Computed values

WCo3 (space group I4/mmm); r2SCAN; closest Co–Co contact distance 2.53 Å; NN W–Co separation 2.53 Å
PdAu2Bi (space group Pmmn); r2SCAN; bulk modulus B0 109 GPa
Sr4TiOsO8 (space group Cmmm); HSE06; computed lowest direct bandgap 1.08 eV
NbWCr4 (space group F-43m); r2SCAN; L* value 83; CIE a* -1; b* value 1; CIELAB chroma C* 1
HfZrIr4Zn2 (space group P4/mmm); r2SCAN; average imaginary part of the interband relative permittivity (800–2500 nm) 44
RhSbO4 (space group Imma); r2SCAN; m*h,a 1.9 m₀; hole effective mass along b 8.1 m₀; hole effective mass along [001] 36 m₀
La6PSe3S2 (space group C2/m); r2SCAN+rVV10; ΔEf -2.29 eV/atom
C9H11IO3 (space group P-1); r2SCAN+rVV10; ΔEf -0.28 eV/atom
CuHgPtO4 (space group Imma); r2SCAN+U; mean Bader atomic volume of copper 10.0 Å³; mean Bader atomic volume of mercury 19.9 Å³; mean Bader atomic volume of platinum 12.8 Å³; mean Bader atomic volume of oxygen 11.2 Å³
CuMnS2 (space group I-42d); r2SCAN; NN Cu–S separation 2.27 Å; NN Mn–S separation 2.34 Å
LaAl4Cm3O12 (space group R32); r2SCAN; NN Al–O separation 1.90 Å; dNN(Cm–O) 2.38 Å; NN La–O separation 2.45 Å
BaLaCu2O5 (space group P4/mmm); r2SCAN; Ba-5d N(EF) per eV per Ba atom 0.004; La-5d N(EF) per eV per La atom 0.003; La-4f N(EF) per eV per La atom 0.004; Cu-3d N(EF) per eV per Cu atom 0.11; O-2p N(EF) per eV per O atom 0.061